Computed values

With HSE06, we obtain for Mg4Se3S (R3m) a calculated bandgap of 3.71 eV.